Simulation summary

According to r2SCAN, trirutile Ta₂VO₆ (remark: not the ground state) has a unit-cell edge length a of 4.773 Å and a cell length c of 9.105 Å. In experiments on Ta2VO6 (P42/mnm), a = 4.758, c = 9.159 Å (trirutile).
According to HISS, Ti3Au5 (P4/mmm) has a net magnetic moment μ of 0.5 μB per atom.